DFT results

Sr2AsI (space group R-3m) was studied in r2SCAN+rVV10, where its EFG Vzz (Sr) equals 3.26 ×10²¹ V/m², its (Vxx − Vyy)/Vzz at the Sr site equals 0.00, its magnitude of CQ(Sr) equals 24.1 MHz, its maximum strontium nuclear quadrupole resonance (NQR) frequency equals 4.01 MHz, its EFG Vzz (As) equals 3.64 ×10²¹ V/m² and its (Vxx − Vyy)/Vzz at the As site equals 0.00.

Within DFT (r2SCAN), PdAgZn4 (space group C2/m) is found to have a NN Zn–Zn separation of 2.59 Å, a closest Pd–Zn contact distance of 2.63 Å and a closest Ag–Zn contact distance of 2.70 Å.